First-principles data

Q: What does r²SCAN give for the Te–vacancy pair moving on the As sublattice in zinc-blende GaAs (path: the lowest for long-range travel, charge -2) (remark: a rival form or path lies close; this method missed its lab check)?
A: The activation energy for migration under hydrostatic strain, volume change -1.5% is 3.159 eV, the activation energy for migration under hydrostatic strain, volume change +1.5% is 3.280 eV, the activation energy for migration in the most favorable orientation, (001) biaxial strain of -2% is 2.963 eV, the activation energy for migration in the most favorable orientation, (001) biaxial strain of +2% is 3.094 eV, the activation energy for migration in the most favorable orientation, uniaxially stressed along [110] to -1% strain is 3.115 eV and the activation energy for migration in the most favorable orientation, uniaxially stressed along [110] to +1% strain is 3.158 eV.

Task: estimate the LAK + Landauer transport result for a symmetric Σ5 [001] tilt grain boundary on the (210) plane of CsCl-type RuAl containing Ni in place of Ru (with 2.51 solute atoms per square nanometre) (remark: the same calculation in r2SCAN missed its lab check on pure metals' clean boundaries; the solute hardly binds there; the solute's site lies off the boundary plane; may not be converged).
Answer: ΔRA relative to the clean boundary 0.42 fΩ m², RA product 2.37 fΩ m², mean electron reflectivity 75.9 % and Landauer G/A 0.3206 ×10¹⁵ S/m²

Q: What does TASK give for O-deficient site (V_O) with 2 Cl added, close to the a-SiO₂/a-InGaZnO₄ interface (in the amorphous InGaZnO₄, 1.3 Å away from interface 1) (remark: one site in one model; a metastable level in HSE06; the glass itself may hold the carrier; its depth differs with its charge; the same calculation in HSE06 missed its lab check)?
A: The (+1/0) charge transition level above the VBM of amorphous InGaZnO₄ is 0.19 eV.

Q: What does rev-vdW-DF2 give for the band of the C-C stretch of CH3 bonded to C (2 modes per cell) at the reacting site after the step O-H* + GaEt3 → O-GaEt2* + C2H6 on hydroxylated monoclinic HfO₂(1̄11) with terminal and bridging OH densities of 2.3 and 2.3 nm⁻² respectively (1.3 nm² surface cell) (remark: not checked against measurements; the product may have lower forms)?
A: The infrared band strength per cell for out-of-plane polarisation is 0.1 km/mol.

Task: estimate the B3LYP-D4/C-PCM result for the wet chemical oxidation of the Si-Si bond of Si(SiH₃)F₂-SiH₃ (Si cluster model) with aqueous H₂O₂ (1 M etchant, +4 explicit H2O, multi-step oxidation) (remark: this method missed its lab check).
Answer: free energy rise between the two structures that determine the ωB97M-V barrier (25 °C) 49.4 kJ mol⁻¹

Task: estimate the ωB97M-V//ωB97X-D3(BJ) result for the gas-phase dissociative electron attachment e⁻ + CoH(iPr-amd) → CoH + iPr-amd⁻ (iPr-amd: N,N'-diisopropylacetamidinato) (remark: not checked against measurements).
Answer: thermodynamic threshold (T = 0 K) 1.64 eV

Task: estimate the PBEsol on HSE06 geometries result for F on O's site next to Y on Ge's site in alpha-quartz GeO2 in P3121 (charge +1, spin 1/2, about C1 symmetry, nucleus: Ge with 4 O at 1.71 to 1.77 Å, 4.03 Å from the atom with the most spin).
Answer: C_Q(⁷³Ge) 25.4 MHz and ∫(ρ↑ − ρ↓) dV over the atom's Voronoi cell 0.000 electrons

Q: What does RPBE//rev-vdW-DF2 give for H₂O₂* dissociation to 2 OH* on the Ir(111) surface covered with 7.8 CO per nm² (supercell area of 1.03 nm²) (remark: not checked against measurements)?
A: The surface reaction energy ΔE, each adsorbate in its own cell is -1.87 eV.

Q: What does optB88-vdW//rev-vdW-DF2 give for the reaction Al(CH3CH(CH2)CH3)(hfac)* → Al(hfac)* + CH3CH(CH2)CH3* on Al/Cu-terminated θ-CuAl2(101) (hfac: hexafluoroacetylacetonate) (remark: this method puts whole depositions too far uphill)?
A: The surface reaction energy ΔE, each adsorbate in its own cell is 0.66 eV.

Q: What does HSE06 on r2SCAN geometries give for interstitial Sn in a-SiCN:H with 21 at.% H (E_F = E_CBM − E_g/2) (remark: not checked against measurements; the glass is a bond-switching model; no lower charge was tried; the guest binds to a flaw of the glass in some cells)?
A: The energetically favored charge state is 0.00 e.

Q: What does HISS + transition-state theory with r2SCAN prefactors give for H interstitial in amorphous In-Ga-Zn-O (In:Ga:Zn = 3:1:1) (168-atom cell, configuration 7) (remark: a learned potential made the glass; the activation energy is too high, to judge by measurements)?
A: The log10 D (cm²/s) at 100 °C, q = +1 is -17.3, the log10 D (cm²/s) at 200 °C, q = +1 is -13.9, the log10 D (cm²/s) at 300 °C, q = +1 is -11.7 and the log10 D (cm²/s) at 400 °C, q = +1 is -10.1.

Task: estimate the PBEsol on rescaled r2SCAN geometries result for Hᵢ diffusion in Ta in P4₂/mnm (remark: the same calculation in r2SCAN missed its lab check on activation energies).
Answer: migration energy E_m along [001] excluding zero-point energy 0.49 eV and diffusion barrier along [001] with r2SCAN zero-point correction 0.47 eV

Q: What does PBE0-D3(BJ)/SMD//B3LYP-D4 with no outer waters give for the reaction of [Ge(OH)₆]²⁻ with C₆H₆O₃ in water to give [Ge(C₆H₅O₃)(OH)₅]²⁻ and H₂O (ligand, in any protonation state: maltolate) (remark: not checked against measurements, and ωB97M-V/SMD's mean absolute error on binding constants is 9.3 log units)?
A: The log K at 25 °C is 1.7.

Task: estimate the rev-vdW-DF2 result for an AbA/BcB/CaC/AbA/BcB/AbA-stacked 6-layer MoS₂ (stacking notation starts at the bottom, capitals mark anions) (remark: not checked against measurements).
Answer: avg. ESP at layer 2 atoms minus avg. ESP at layer 1 atoms (bottom-up numbering) -53.1 mV, avg. ESP at layer 3 atoms minus avg. ESP at layer 2 atoms (bottom-up numbering) -63.2 mV, avg. ESP at layer 4 atoms minus avg. ESP at layer 3 atoms (bottom-up numbering) -63.4 mV, avg. ESP at layer 5 atoms minus avg. ESP at layer 4 atoms (bottom-up numbering) -61.7 mV and avg. ESP at layer 6 atoms minus avg. ESP at layer 5 atoms (bottom-up numbering) 51.3 mV

Task: estimate the DD-PBE0 on HSE06 geometries result for a defect pair of a C substitutional on N and a Mg substitutional on Al (C_N–Mg_Al) in w-AlN (charge -1, spin 1/2, about C3v symmetry, nucleus: Al with 4 N at 1.88 to 1.90 Å, 4.25 Å from the atom with the most spin, mean of 6 alike) (remark: the isotropic part lacks core polarization).
Answer: a_iso(²⁷Al) 0.81 MHz and ²⁷Al dipolar hyperfine coupling b (A_∥ = a_iso + 2b) 0.42 MHz

Q: What does TASK on r2SCAN geometries give for Ce-doped In₂O₃ (Ia-3, 6.25% of In sites substituted, 1.9×10²¹ cm⁻³) (dopants: neutral and periodic, site neighbors: 6 O, lattice: undoped r2SCAN, site symmetry: 2, SOC: off) (remark: not checked against measurements; another form is close in energy, and other methods may prefer it; dopant states pin the Fermi level, so the carrier count is an estimate)?
A: The rigid-band Fermi level above the CBM of the pristine host at the same electron density is 0.871 eV and the DOS(E_F) of the pristine host under equivalent rigid-band electron doping is 1.3e+21 per eV per cm³.

Q: What does r2SCAN+rVV10 give for the reaction Sn* + F* + C2H6(g) → Sn(C2H5)* + HF(g) at a top Sn atom (originally bonded to 6 F) on SnF4(001) (1.65 nm² cell) (remark: not checked against measurements)?
A: The energy of reaction for ligand uptake is 0.02 eV.

Task: estimate the r²SCAN result for F diffusion along the Σ19 (116)[1-10] symmetric tilt grain boundary in bcc W (remark: this method missed its lab check).
Answer: E_segr vs the solute in its ground-state site in bulk W (<0 = bound) -3.92 eV

Task: estimate the PBEsol result for vacancy-compensated La-doped ZnO in the layered hexagonal phase, kept flat, with 12.5% La and 6.25% vacancies per cation site (fully relaxed, single Zn₃₉La₆O₄₈ SQS) (remark: not checked against measurements).
Answer: energy referenced to the wurtzite polymorph 139.9 meV per formula unit

Task: estimate the rev-vdW-DF2//r2SCAN+rVV10 result for the reaction Mg(CNCH3)* + 2 Cl* → Mg vacancy + MgCl2(CNCH3)(g) at a top Mg atom (originally bonded to 5 Cl) on MgCl2(10-14) (1.56 nm² cell) (remark: not checked against measurements).
Answer: desorption energy (E_des) of the etch product 2.88 eV

Task: estimate the binary-encounter-Bethe (BEB) theory on G0W0 levels//ωB97X-D3(BJ) result for gaseous SiF2BrI (name: bromodifluoroiodosilane) (remark: not checked against measurements).
Answer: total electron-impact ionization cross section at 100 eV 12.8 Å², total electron-impact ionization cross section at 200 eV 10.1 Å², total electron-impact ionization cross section at 500 eV 5.97 Å² and total electron-impact ionization cross section at 1000 eV 3.63 Å²

Q: What does HISS give for substitutional W on an Zn site with added H near the amorphous Al₂O₃/amorphous InGaZn₄O₇ interface (in the amorphous Al₂O₃, 0.0 Å away from interface 1) (remark: one site in one model; shallow levels aren't counted; the passivant doesn't stay bonded at the defect; includes a wider rearrangement of the stack; its depth differs with its charge)?
A: The stable charge state at the VBM of amorphous InGaZn₄O₇ is 5 e and the defect charge state with the Fermi level at the conduction band edge of amorphous InGaZn₄O₇ is 2 e.

Task: estimate the r2SCAN+rVV10 result for a surface C atom (bonded to 3 H, and to C of the adsorbate; 2.0 Å above the adsorbate-free surface's top heavy atom) beside reacted InMe3 (split into C2H6In (on O) and C2H6 (with CH3 from the slab, with no bond to the surface)) on (101) facet of SiO₂ in the α-cristobalite phase capped with 4.9 OCH₃ per nm² (adsorbed at a surface density of 0.61 × 10¹⁴ per cm²) (remark: other products may be lower).
Answer: C-H bond distance 1.09 Å and C–C bond length to the adsorbate 1.52 Å

Task: estimate the B3LYP-D4/C-PCM result for the second transition state in the aqueous cleavage of the Si-O bond of Si(OSiH3)2(O⁻)-OSiH3 (a cluster model of SiO2 in an alkali) by acid hydrolysis with H3O⁺ (3 further explicit waters, etchant at 1 mol/L, associative path; at this point: H transfer).
Answer: interatomic distance r(Si-O) for the bond to the departing group 1.760 Å and magnitude of the imaginary wavenumber 443 cm-1